HSE06 on r2SCAN geometries run on low-density amorphous InGaZnO4 (5.53 g/cm³), O atom (of those within 4 Å) whose 1s level changes most at an O vacancy (charge 0) (remark: such values missed their lab check; a learned potential made the glass; some sites may ionize in a larger cell; some sites include a lasting rearrangement of the glass) finished: mean absolute nuclear quadrupole coupling constant C_Q of oxygen-17 across the 4 sites bonded to 1 indium and 2 gallium neighbours = 5.61 MHz, size of the quadrupole coupling C_Q of ¹⁷O (mean over the 7 sites where it's bonded to 1 In, 1 Ga and 1 Zn) = 4.50 MHz